Simulation summary

Task: estimate the LAK on r2SCAN geometries result for wurtzite-phase CdSe (P6_3mc) with an In concentration of 4.9×10²⁰ cm⁻³ (2.78% of the Cd sites) (periodic array of neutral dopants, at the undoped r2SCAN+rVV10 lattice, no spin-orbit coupling) (remark: not checked against measurements).
Answer: number of delocalised electrons contributed per dopant 1

Task: estimate the LAK on r2SCAN geometries result for an O atom (bonded to 2 Ga and 1 Zn; 3.16 Å from the defect) at interstitial H (charge -1; as H on metal; nearest metals Ga at 1.6 Å, Ga at 2.5 Å, Ga at 2.9 Å, Ga at 3.0 Å and Ga at 3.2 Å) in amorphous Ga-Zn oxide (Ga:Zn = 2:1) (remark: such values missed their lab check; a learned potential made the glass; usually not the lowest form at this charge).
Answer: ¹⁷O quadrupolar coupling constant C_Q 6.22 MHz

Q: What does r2SCAN on HSE06 geometries give for a rhodium dopant on a gallium site (Rh(Ga)) in β-Ga2O3 (charge +1, spin 1/2, on the Ga site with 6 O at a mean 2.00 Å, about Cs symmetry, nucleus: Ga with 6 O at 1.92 to 2.10 Å, 3.08 Å from the atom with the most spin, mean of 2 alike) (remark: the isotropic part lacks core polarization; in a test radical the isotropic part was over 25% off the all-electron value)?
A: The isotropic hf interaction constant a of ⁶⁹Ga is -12.4 MHz and the anisotropic part (A∥ − a_iso)/2 of the ⁶⁹Ga hyperfine interaction is 0.41 MHz.

Q: What does r2SCAN give for an interstitial W atom in a-SiOₓ (x = 1.5) (charge +3, mean over cells' lowest sites) (remark: this method missed its lab check; the glass is a bond-switching model; charge or spin leaves the guest in some cells)?
A: The d_min(W–X), X = any neighbouring atom is 2.22 Å.

Q: What does PBEsol on r2SCAN geometries give for tin diffusion by exchange with a vacancy in cubic Al1 Os1 (Pm-3m, cubic) (on Os's site, paired with a vacancy of Os) (remark: not checked against measurements; an upper bound; activation energies built on it missed their lab check)?
A: The migration energy for three-dimensional diffusion is 3.19 eV and the highest saddle-point energy for solute jumps, relative to the most stable solute–vacancy pair is 1.57 eV.

Task: estimate the G0W0@ωB97X-D3(BJ)//ωB97X-D3(BJ) result for gaseous SiMe3(iBu) (name: isobutyltrimethylsilane).
Answer: binding energy of the occupied level numbered 1 from the HOMO, degenerate sets counted once 10.1 eV, binding energy of the occupied level numbered 2 from the HOMO, degenerate sets counted once 10.7 eV, binding energy of the occupied level numbered 3 from the HOMO, degenerate sets counted once 11.7 eV, binding energy of the occupied level numbered 4 from the HOMO, degenerate sets counted once 11.8 eV, binding energy of the occupied level numbered 5 from the HOMO, degenerate sets counted once 12.4 eV and binding energy of the occupied level numbered 6 from the HOMO, degenerate sets counted once 13.3 eV

Task: estimate the PBEsol result for Au at the Mo(110)/bcc Ta(110) coincidence interface (one solute atom per 0.63 nm², matched at 9:8 surface cells, rotated by 19.5°, Ta strained by 1.1% and 1.1%) (remark: the same calculation in r2SCAN missed its lab check; an idealized interface, with no sites tried inside the Ta; an atom of the conductor has entered the other material).
Answer: free-surface minus interface segregation energy per solute atom (Rice-Wang, negative = embrittling), with the solute on the Mo fracture surface -1.80 eV

Task: estimate the harmonic transition-state theory on rev-vdW-DF2 result for CH3OH(ads) → CH2OH(ads) + H(ads) on the Ir(100) surface (remark: this method missed its lab check on barriers).
Answer: lg(k_fwd/s⁻¹) at 200 °C 7.7, lg(k_fwd/s⁻¹) at 300 °C 8.4, lg(k_fwd/s⁻¹) at 400 °C 8.9, log10 of the site-normalized backward rate constant in s⁻¹ at unit coverages, 300 °C 4.0 and log₁₀ of the surface reaction probability per collision from the gas phase at 300 °C -1.6

Task: estimate the r2SCAN result for polar orthorhombic (Pca21) Hf0.5Zr0.5O2 with Sc on 6.25% of the cation sites and H on 3.12% of the anion sites (stress-free, one quasi-random Hf15Zr15Sc2O62H2 cell, uniform polarization reversal through the tetragonal structure) (remark: not checked against measurements).
Answer: energy barrier to polarisation reversal, ΔE_b 60.9 meV per formula unit, end-point energy difference of the switching path (final minus initial) at fixed dopant arrangement 7.4 meV per formula unit and half of the polarisation reversal 2P_s along the c-axis 49.6 μC/cm2

Task: estimate the RPBE result for Cl diffusion along the Σ3(111)[1-10] symmetric tilt GB in fcc Rh (remark: the same calculation in r2SCAN missed its lab check).
Answer: segregation energy referenced to the solute's lowest-energy site in bulk Rh (negative values favor segregation) -0.09 eV

Q: What does DD-PBE0 on HSE06 geometries give for As on N's site next to Fe on Ga's site in wurtzite GaN (P63mc) (charge 0, spin 5/2, about C3v symmetry, nucleus: Ga with 4 N at 1.94 to 1.96 Å, 3.22 Å from the atom with the most spin, mean of 6 alike)?
A: The ⁶⁹Ga quadrupole coupling constant is 5.40 MHz and the Voronoi atomic spin population ρ is 0.009 electrons.

Task: estimate the HSE06-D3(BJ) result for the band of the torsion of NH2 bonded to Hf (mixed with the bend of OH bonded to Hf and Si; one mode per cell) at the reacting site after the step O-HfBr3* + NH3 → O-HfBr2(NH2)* + HBr (earlier: HfBr4 binds at O-H and loses Br as HBr) on α-cristobalite SiO2(101) with a single-silanol density of 4.9 nm⁻² (1.6 nm² cell) (remark: not checked against measurements; the product may have lower forms; less sure, as it couples to atoms that were held).
Answer: out-of-plane IR intensity per cell 0.5 km/mol

Q: What does HSE06+D3(BJ) give for V_O near the a-Al2O3/1L-WSe2 interface (5.8 Å into the amorphous Al2O3 from interface 1, at a site bonded to 4 Al) (remark: one site in one model; shallow levels aren't counted; a lower structure may be missing)?
A: The lowest-energy charge state throughout the monolayer WSe2 gap is 2 e.

Q: What does transition-state theory on rev-vdW-DF2//r2SCAN+rVV10 give for the etch step *PH2 + *PH → *P + PH3(g) (PH3 forming from PH2 and a neighbouring PH; once the site has reacted with 3 HBr) on (110) face of GaP with no preadsorbed species (1.25 nm² cell) (remark: not checked against measurements; the initial surface may have a lower form; the products lie above the transition state)?
A: The lg(k/s⁻¹) for surmounting the energy barrier at 25 °C is -16.0, the lg(k/s⁻¹) for surmounting the energy barrier at 250 °C is -3.1 and the lg(k/s⁻¹) for surmounting the energy barrier at 600 °C is 3.7.

Q: What does r2SCAN+rVV10 give for rock-salt Al0.75Sc0.25N co-doped with 2.08 at.% Mg and 2.08 at.% Hf (cation basis) (stress-free, one quasi-random Al34Sc12HfMgN48 cell) (remark: not checked against measurements)?
A: The unit-cell parameter a is 4.190 Å.

Task: estimate the HSE06 result for a cobalt dopant on a lanthanum site (Co(La)) in A-type La2O3 (net spin 2 μB at charge -2 and 1 μB at charge -3) (remark: it has rearranged away from the named sites).
Answer: mass-weighted displacement ΔQ between charge states -2 and -3 3.31 amu^½ Å and maximum ionic displacement between the -2 and -3 charge states 0.26 Å

Task: estimate the DD-r2SCAN + one-dimensional multiphonon theory with HSE06 coupling result for a magnesium–hydrogen defect pair (Mg(Al)–H(i)) in wurtzite AlN (P6_3mc, hexagonal) (net spin 1 μB at charge +1 and 0 μB at charge 0) (remark: from an extrapolated curve; near or past the s-wave limit, so it only shows fast capture; such values missed their lab check badly, and real capture can be far faster).
Answer: hole trapping cross-section at 300 K, direct multiphonon mechanism, trap charge 0 before capture 1.2e-13 cm²

Q: What does rev-vdW-DF2 give for Pd_Ta defect at a depth of 3.3 Å in N-terminated ε-TaN(10-11) (remark: this method missed its lab check on pure metals)?
A: The ΔE_sub (Pd from Pd(s), Ta to Ta(s)) is 3.62 eV.

Task: estimate the HSE06 result for a beryllium–germanium defect pair (Be(Si)–Ge(Si)) in 4H-SiC (4H polytype, charge -1, spin 1/2, on the hexagonal site of Si and the hexagonal site of Si, about C1 symmetry, nucleus: Si with 4 C at 1.86 to 1.90 Å, 1.86 Å from the atom with the most spin) (remark: the isotropic part lacks core polarization).
Answer: ²⁹Si principal hyperfine coupling constant (smallest in magnitude) 25.7 MHz, intermediate-magnitude principal value of the ²⁹Si hyperfine tensor 28.9 MHz and ²⁹Si A-tensor eigenvalue of greatest magnitude 30.7 MHz

Q: What does PBEsol ΔSCF on r2SCAN+rVV10 geometries give for a surface Zn atom (bonded to 3 O, and to O of the adsorbate; 1.2 Å below the adsorbate-free surface's top heavy atom) beside the adsorbed product of the step O-InMe(dmp)* + H2O → O-In(OH)(dmp)* + CH4 (earlier: InMe2(dmp) binds at O-H and loses Me as CH4; dmp = 3-dimethylaminopropyl) on (0001)-oriented wurtzite-phase ZnO, surface-hydroxylated to 5.6 bridging OH groups/nm² (coverage 0.92 per nm²) (remark: its lab check passed, but had no case like this; the slab has an unscreened polarization field; the slab's own field lowers the top's lines by roughly 0.2 eV against the substrate's; its calibration, in a metal, may not carry over; the product may have lower forms)?
A: The BE(Zn 2p3/2) relative to E_vac of the surface prior to adsorption (single-line experimental calibration) is 1024.08 eV.

Task: estimate the PBEsol ΔSCF on r2SCAN+rVV10 geometries result for a C atom (bonded to N and 3 C; one of 2 alike) of intact adsorbed W(NtBu)2(NMe2)2 on hydroxylated (-111) surface of monoclinic HfO2 with 2.3 terminal and 2.3 bridging OH groups per nm² (coverage 0.57 per nm²) (remark: not checked against measurements; at best metastable, as a reacted form is lower).
Answer: core-level C 1s binding-energy shift (relative to C bonded to N and 3 C in gaseous W(NtBu)2(NMe2)2) 0.07 eV

Task: estimate the r2SCAN result for interstitial H in amorphous In-Ge oxide (In:Ge = 5:1) (155-atom sample no. 3, Fermi level at the conduction band minimum, against ½H2) (remark: a learned potential made the glass; not checked against measurements).
Answer: lowest defect formation energy over all sites, charge state +1 -1.36 eV, formation energy at the most stable site in charge state -1 (hydride only at charge -1) 1.22 eV and formation energy of a hydroxyl with two nearby trapped electrons at the most stable site in charge state -1 0.36 eV

Q: What does r2SCAN with HSE06 band edges give for an erbium dopant on a titanium site (Er(Ti)) in tetragonal BaTiO3 (remark: the perfect host is probably unstable at 0 K; this method missed its lab check)?
A: The max. stable charge state q is 1 e and the minimum stable charge q_min is -1 e.

Task: estimate the r2SCAN+rVV10//rev-vdW-DF2 result for the reaction (CH3)2NNH2* → N(CH3)2* + NH2* on Ru(0001) precovered with 1.9 (MeCp) per nm² (1.59 nm² cell) (remark: the same calculation in rev-vdW-DF2 missed its lab check on clean surfaces' barriers; any barrier to entering the layer is left out).
Answer: transition-state energy relative to the gas-phase reactant -1.09 eV